{"formula": "AuPbY", "sg": "F-43m", "xc": "r²SCAN+rVV10", "magnetic moment [μB/atom]": 0.00}
{"formula": "PdScY2", "sg": "Pnma", "xc": "DFT (r2SCAN)", "formation energy [eV/atom]": -0.45}
{"formula": "CaF4Nd4S5", "sg": "P4/nmm", "xc": "DFT (r2SCAN)", "density [g/cm³]": 5.40, "energy above competing phases [meV/atom]": 18}
{"formula": "Li2PdSi3", "sg": "P63/mmc", "xc": "DFT (r2SCAN)", "computed band gap [eV]": 0.00}
{"formula": "Ge2NaO3Rb", "sg": "R32", "xc": "DFT (r2SCAN)", "volume [Å³/atom]": 18.8}
{"formula": "CsAsO2", "sg": "Pbcm", "xc": "r²SCAN+rVV10", "bulk modulus [GPa]": 20, "shear modulus [GPa]": 10, "Young's modulus [GPa]": 25}
{"formula": "As2HgO8Th", "sg": "I-4", "xc": "r²SCAN+rVV10", "density-of-states mass of the electrons [mₑ]": 0.36, "electron mass in the lightest direction [mₑ]": 0.37, "electron mass in the heaviest direction [mₑ]": 0.37, "electrons' distance to the next band at their edge [eV]": 2.92, "density-of-states mass of the holes [mₑ]": 10.92, "hole mass in the lightest direction [mₑ]": 4.21}
{"formula": "ordered Cs0.5Li1.5Pt3", "sg": "P-31m", "xc": "DFT (PBE)", "volume [Å³/atom]": 20.2}
{"formula": "(110) BeIr2 surface", "sg": "I4/mmm", "xc": "DFT (PBE)", "work function [eV]": 5.39}
{"formula": "ClGa", "sg": "Cmcm", "xc": "r²SCAN+rVV10", "volume [Å³/atom]": 23.6}
{"formula": "B-doped diamond (C) with a dopant concentration of 10^17.5 cm⁻³, annealed at 600 °C after growth at 1700 °C and a hydrogen pressure of 10^−1 bar", "xc": "Our DFT code (r²SCAN)", "remark": "hydrogen from H2 or its compound with the anion, whichever gives it the lower chemical potential", "log10 of the holes per cm³": 16.42, "log10 of the solubility per cm³": 20.28, "supersaturation [eV]": -2.20}
{"formula": "CeFe2Si2", "sg": "I4/mmm", "xc": "DFT (r2SCAN)", "volume [Å³/atom]": 16.4}
{"formula": "GeLi2O4Zn", "sg": "I-4", "xc": "r²SCAN+rVV10", "density [g/cm³]": 4.21, "energy above competing phases [meV/atom]": 15, "cohesive energy [eV/atom]": 4.61}
{"formula": "LuIr3", "sg": "Pm-3m", "case": "(221) surface", "xc": "DFT (PBE)", "work function [eV]": 4.12}
{"formula": "BaCsInSe3", "sg": "Cmcm", "xc": "r²SCAN+rVV10", "magnetic moment [μB/atom]": 0.00}
{"formula": "SnS with Na impurities at 10^18.3 cm⁻³, grown at 350 °C under conditions corresponding to 1 on a scale from anion-poor (0) to anion-rich (1)", "xc": "VASP (PBEsol with hybrid band edges)", "remark": "in holes, at the solubility limit", "log10 of the doping limit per cm³": 19.86}
{"formula": "GaAlO3", "sg": "R-3", "xc": "DFT (r2SCAN)", "magnetic moment [μB/atom]": 0.00}
{"formula": "Cl6Cs3Sc", "sg": "P21/c", "case": "nonmagnetic calculation", "xc": "r²SCAN+rVV10", "density [g/cm³]": 3.10, "cohesive energy [eV/atom]": 3.88}
{"formula": "Rh/Ru(0001) surface (T = 45 °C, p = 100 Pa)", "xc": "Our DFT code (PBE)", "lowest exchange energy with the second layer [eV]": 0.35, "barrier of O + H [eV]": 1.18, "log10 of the cleaning time in seconds": 4.58}
{"formula": "TiNb7B8S8", "sg": "P3m1", "xc": "DFT (r2SCAN)", "formation energy [eV/atom]": -1.06}
{"formula": "anti-CdI2-type Ag2F", "xc": "r²SCAN+rVV10", "magnetic moment [μB/atom]": 0.00}
{"formula": "ScW2", "sg": "Fd-3m", "case": "(110) surface", "xc": "DFT (r2SCAN)", "surface energy [J/m2]": 2.60}
{"formula": "B5Os4", "sg": "P63/mmc", "xc": "DFT (r2SCAN)", "formation energy [eV/atom]": -0.23}
{"formula": "half-Heusler BiLuNi", "xc": "r²SCAN+rVV10", "magnetic moment [μB/atom]": 0.00}